- NaPd3O4 [Pm-3n], neutral O vacancy, O-rich: r2SCAN defect formation enthalpy ΔHf 2.75 eV
- NaLiBi [Pmmn], neutral Bi vacancy, Bi-rich: r2SCAN+rVV10 defect formation enthalpy ΔHf 1.20 eV
- Bi1 O4 Zr1 [P-1], v_Bi×, Bi-rich: r2SCAN defect formation enthalpy ΔHf 6.81 eV
- S2 Se1 Zn3 [Cc], v_Zn×, Zn-rich: r2SCAN defect formation enthalpy ΔHf 4.11 eV
- CaCu2V2O8 [P21/c], neutral O vacancy, O-rich: r2SCAN+U defect formation enthalpy ΔHf 2.60 eV
- Ag2 Ge1 S2 Se1 [Cmc21], v_Ag×, Ag-rich: r2SCAN+rVV10 defect formation enthalpy ΔHf 0.71 eV
- TaRh4Zn3 [P4/mmm], neutral Zn vacancy, Zn-rich: r2SCAN defect formation enthalpy ΔHf 2.28 eV
- Al2GeTe [I-42d], neutral Al vacancy, Al-rich: r2SCAN+rVV10 defect formation enthalpy ΔHf 2.44 eV
- Hf1 N6 Sc5 [C2/m], v_N×, N-rich: r2SCAN defect formation enthalpy ΔHf 4.50 eV
- AgCd2AlTe4 [I-42m], neutral Ag vacancy, Ag-rich: r2SCAN+rVV10 defect formation enthalpy ΔHf 0.77 eV
- Hg1 Mg4 S5 [Cmc21], v_Mg×, Mg-rich: r2SCAN defect formation enthalpy ΔHf 5.98 eV
- Bi1 Ge1 Te3 [P-31m], v_Ge×, Ge-rich: r2SCAN+rVV10 defect formation enthalpy ΔHf 1.66 eV
- Hf1 N1 Ti1 Zn1 [Cmcm], v_Zn×, Zn-rich: r2SCAN defect formation enthalpy ΔHf 2.13 eV
- In1 La3 N1 [Cmcm], v_N×, N-rich: r2SCAN defect formation enthalpy ΔHf 3.33 eV
- Ba1 Cd1 O2 [Pnma], v_Cd×, Cd-rich: r2SCAN defect formation enthalpy ΔHf 4.06 eV
- Pt3 Sb1 Sn2 [Cmcm], v_Sn×, Sn-rich: r2SCAN defect formation enthalpy ΔHf 2.01 eV
- C3 Ga1 V4 [P63/mmc], Va_Ga×, Ga-rich: r2SCAN defect formation enthalpy ΔHf 1.98 eV
- Au1 Mg1 Y1 [P-62m], v_Mg×, Mg-rich: r2SCAN defect formation enthalpy ΔHf 1.57 eV